* C vacancy with added H near the interface of nitrided SiO2 on the polar faces of 4H-SiC, d = 3.8 Å into 4H-SiC, interface 1, 4H-SiC (0001) (Si face)/nitrided SiO2: r2SCAN (remark: one site in one model; this method missed its lab check) length of the Si-H bond, charge +1 1.451 Å, harmonic Si-H stretch wavenumber, charge state +1 2335 cm⁻¹, anharmonic ν̃(Si–H) stretch, charge state +1 2242 cm⁻¹, harmonic Si-D stretch wavenumber at charge state +1 1680 cm⁻¹, anharmonic ν(Si-D), q = +1 1632 cm⁻¹